Calculated properties

1. single Cu impurity atom in glassy SiOₓ with x = 1.75, total charge 0, sample mean over the set of cells: PBEsol on r2SCAN geometries (remark: not checked against measurements; the glass is a bond-switching model) E_m (10 Å, from lowest-energy site) 0.80 eV
2. sublimation 1/2 Ga2(tBu)4(C2H6NO)2(s) → GaC10H24NO(g) (C2H6NO has SMILES CN(C)[O-]), molecular solid, space group: P-1, formula units per primitive cell: 2: PBE0-D4//rev-vdW-DF2 (remark: the same calculation in rev-vdW-DF2 missed its lab check on differences between like compounds) E_sub (no ZPE or thermal corrections) 134.7 kJ mol⁻¹, approximate solid-to-gas enthalpy change at 298 K (static energy change − 2RT) 129.7 kJ mol⁻¹
3. F-decorated O vacancy near the interface of amorphous Al2O3 on amorphous InGaZnO4, distance from interface 1 into the amorphous InGaZnO4: 0.2 Å: HSE06 hybrid DFT (remark: one site in one model; not checked against measurements) binding energy with respect to atomic F (positive = exothermic binding), q = +1 → +1 5.91 eV
4. bilayer of MoSSe (S-Mo-Se from the bottom) on WSe2 sliding from AbA BcB to AbA CaC stacking, sites labeled bottom to top, uppercase for anions and lowercase for cations, strained to the same lattice parameter: HSE06-D3(BJ) on r2SCAN+rVV10 geometries (remark: not checked against measurements) shift in the vacuum electrostatic potential step, Δ(V_above − V_below) 107.8 mV, half the magnitude of the change in 2D out-of-plane polarization on switching 0.477 pC/m